With r2SCAN+rVV10, we obtain for SrWP2 (P31m) a density ρ of 6.74 g cm⁻³ and a cohesive energy (E_coh) of 4.93 eV atom⁻¹. Calculations on ZnB₂O₄ (C2) with r2SCAN+rVV10 yield a volume of 9.6 Å³ per atom. Calculations on Na₂Zr₂P₂O (I4/mmm) with r2SCAN+rVV10 yield a volume of 19.6 Å³ per atom. With r2SCAN+rVV10, we obtain for CrB-type ThPt a calculated VBM–CBM gap of 0.00 eV. When ThPt (Cmcm) is measured, the band gap is 0 eV (B_f, a metal, no gap).